Calculated properties

N vacancy near the pseudomorphic Al₀.₅Ga₀.₅N/GaN(0001) interface, GaN (0001̄) N-face against Al₀.₅Ga₀.₅N, interface 2, 0.9 Å into GaN, site bonded to 1 Al + 3 Ga / HSE (remark: one site in one model; a metastable level; this method missed its lab check; includes rebonding) / vertical charge transition level above the GaN VBM (charge +3 → +2): 1.63 eV / structural relaxation energy after vertical charging, q = +3 to q = +2: 0.99 eV / vertical charge transition level above the GaN VBM (charge +2 → +3): -0.33 eV / structural relaxation energy after vertical charging, q = +2 to q = +3: 0.97 eV / mass-weighted atomic displacement on charge capture or emission, ΔQ (+3/+2): 3.9 amu^½ Å